Compound & Symmetry & Case & Method & Result \\
\hline
Mo3B2 & P4/mbm & - & DFT (r2SCAN) & cell volume per atom 11.4 Å^3/atom \\
Ag6 Cd1 F12(0001) surface & No. 148 & - & DFT (r2SCAN) & work function Φ 7.19 eV \\
dinickel germanide & No. 194 & - & PBEsol+DMFT at 600 K with a fixed double counting, paramagnetic & theoretical paramagnetic-phase band gap from dynamical mean-field theory 0.0 eV; DMFT mass renormalization 1.37; DMFT Sommerfeld coefficient Cel/T per formula unit 5.7 mJ/(mol K²); maximum DMFT instantaneous local moment √⟨m_z²⟩ 0.99 Bohr magnetons; max. long-lived local moment mz (DMFT, PM phase) 0.10 Bohr magnetons \\
Cu1 Rh2 Zn3(131) surface & No. 65 & - & DFT (r2SCAN) & work function Φ 4.64 eV \\
In2GaS & R-3m & - & r2SCAN+rVV10 & volumetric mass density 6.18 g/cm3; cohesive energy Ec 3.12 eV per atom; density of states at the Fermi level 0.322 per eV per atom \\
La2 O2 Si1 & No. 139 & - & DFT (r2SCAN) & cell volume per atom 22.4 Å^3/atom \\
Fe4 Mn1 Si3 & No. 38 & - & PBEsol+DMFT at 600 K with a fixed double counting, paramagnetic & theoretical paramagnetic-phase band gap from dynamical mean-field theory 0.0 eV; maximum DMFT instantaneous local moment √⟨m_z²⟩ 2.84 Bohr magnetons; max. long-lived local moment mz (DMFT, PM phase) 2.30 Bohr magnetons \\
As16 S17 & No. 1 & - & diffusion Monte Carlo on cohesion (with LDA's fixed nodes, against r2SCAN) & DMC correction to the cohesive energy -0.09 eV per atom \\
Mg3 Ni8 U1 & No. 160 & ISPIN = 1 & DFT (r2SCAN) & modulus of rigidity 64 GPa; elastic modulus 168 GPa \\
Mn4 Sc4 Si7 & No. 139 & - & DFT (r2SCAN) & cell volume per atom 14.9 Å^3/atom \\
Ga1 Rb1 Sn1 & No. 194 & - & r2SCAN+rVV10 & incompressibility 27 GPa \\
Al1 Fe1 Ga1 & No. 129 & - & DFT (r2SCAN) & cell volume per atom 13.0 Å^3/atom \\
Pt2HfSi & Pnma & (110) surface & DFT (r2SCAN) & work function Φ 4.76 eV \\
Al3 Fe3 Ge2 & No. 2 & - & DFT (r2SCAN) & E_form -0.03 eV per atom \\
Fe5GaAl4 & P4/mmm & no spin & DFT (r2SCAN) & E_form -0.01 eV per atom \\
B2 Co1 Ta2 & No. 127 & ISPIN = 1 & DFT (r2SCAN) & cell volume per atom 11.0 Å^3/atom \\